First-principles data

Task: estimate the PBE result for rhombohedral Lu3O6Y (R3, rhombohedral).
Answer: calculated band gap 4.30 eV

Task: estimate the PBEsol result for the (010) facet of orthorhombic molybdenum hemicarbide (9.0 Å thin film).
Answer: surface energy 3.36 J/m2

Task: estimate the PBE result for Al5P3N2 (R3m).
Answer: lattice constant a 3.579 Å, lattice constant c 44.52 Å, density 2.581 g/cm³, mean distance to the nearest neighbour 2.114 Å and shortest distance between two atoms 1.891 Å

Q: What does GLLB-SC give for trigonal MgGeN2 (magnesium germanium nitride) (P3m1, trigonal)?
A: The mean electron effective mass is 0.17 m_e.

Q: What does MACE-MPA-0 (machine-learned potential) give for the (10-10) facet of trigonal N3TiZr2 (P-3m1, trigonal) (5.5 Å thin film)?
A: The surface energy is 2.45 J/m2.

Q: What does HSE06@PBE give for a (001) film of HfO2 (about 8 Å thick, with Zr for the outermost Hf)?
A: The ionization energy is 6.29 eV.

Task: estimate the PBEsol result for the (11-20) facet of trigonal Al3AsBiSb (P3m1, trigonal) (8.6 Å thin film).
Answer: surface energy 0.54 J/m2

Q: What does PBEsol give for the point defect Xe_i^{×} in rhombohedral GaIn3S6 (R3, rhombohedral) (30-atom supercell, elemental reference states) (remark: doubtful: the cells may differ in a second way, such as a distortion that only some of them made, so their differences needn't come from the stated change)?
A: The formation energy is 3.31 eV.

Q: What does MACE-MPA-0 (machine-learned potential) give for the point defect Sn_Sc in rhombohedral GaO3Sc (R-3, rhombohedral) (1-in-8 replacement)?
A: The substitution energy is 4.96 eV.

Q: What does PBEsol give for monoclinic GeSiTa (C2, monoclinic)?
A: The volume is 15.1 Å³/atom.

Task: estimate the PBEsol result for the point defect Ga_Si in lonsdaleite elemental silicon (6.25% Ga doping).
Answer: lattice constant a 3.827 Å and lattice constant c 6.402 Å

Task: estimate the PBE result for the point defect Zn_Ti^{×} in tetragonal Ga2TiZn (P4/mmm, tetragonal) (32-atom supercell, elemental reference states).
Answer: formation energy 2.58 eV

Q: What does PBEsol give for cubic CaSSe3Sn3 (Pm-3m, cubic) (remark: doubtful: the cell and its end members may not have kept one structure)?
A: The energy of mixing from CaSn3Se4 and CaSn3S4 in the Pm-3m structure is 16.05 meV/atom.

Task: estimate the PBE result for the (111) facet of L12 AuCu3 (8.8 Å thin film).
Answer: mean distance to the nearest neighbour 2.628 Å, distance between the film's outermost nuclei 6.665 Å and shortest distance between two atoms 2.599 Å

Task: estimate the r2SCAN result for the (100) facet of tetragonal BiLa2O2 (I4/mmm, tetragonal) (8.2 Å thin film) (remark: doubtful: it includes the strain energy of another functional's geometry).
Answer: surface energy 0.88 J/m2

Task: estimate the PBEsol result for orthorhombic HfO12Pb4Sn2Zr (Amm2, orthorhombic).
Answer: density 9.067 g/cm³, mean distance to the nearest neighbour 2.127 Å, lattice constant a 8.163 Å, lattice constant b 8.204 Å, lattice constant c 8.356 Å and mean distance from Zr to its 6 nearest neighbours 2.084 Å

Task: estimate the PBEsol+D3(BJ) result for a sheet of BiSb3Te3Se3.
Answer: electron affinity 4.49 eV

Q: What does r2SCAN give for the point defect Ni_Co in cubic CoSbS (cobalt sulfoantimonide) (P2_13, cubic) (25% Ni doping)?
A: The calculated widest gap near the Fermi level is 0.555 eV and the calculated gap between filled and empty levels is 0.000 eV.
In experiments on undoped CoSbS (pararammelsbergite type, Pbca), the band gap is 0.5 eV (thermal gap, from data above 600 K, resistivity vs temperature).

Q: What does PBEsol give for the (001) surface of CrB-type CaSi (Cmcm) (9.7 Å film) (remark: doubtful)?
A: The density of states within about 0.2 eV of the Fermi level is 0.255 states/eV per atom.

Task: estimate the MACE-MPA-0 (machine-learned potential) result for a neutral In vacancy in ScInO3 (P63/mmc) (30-atom cell, from the pure elements).
Answer: formation energy 6.85 eV

Q: What does r2SCAN give for the point defect La_Hf (4-fold site) in orthorhombic Hf3O8Ti (Fmm2, orthorhombic) (1-in-6 replacement)?
A: The net spin moment of the cell is 1 μB and the largest spin moment on one atom is 0.139 μB.

Q: What does LAK give for cubic Ba2NaO6Re (Fm-3m, cubic)?
A: The formation energy is -2.57 eV/atom.

Q: What does PW91 give for cubic double perovskite strontium chromium rhenium oxide (remark: doubtful: it includes the strain energy of another functional's geometry)?
A: The formation energy is -2.48 eV/atom.

Task: estimate the PBE result for the point defect Ba_Cs in cubic perovskite caesium cadmium fluoride (1-in-8 replacement) (remark: doubtful).
Answer: net spin moment of the cell 0.180 μB and largest spin moment on one atom 0.004 μB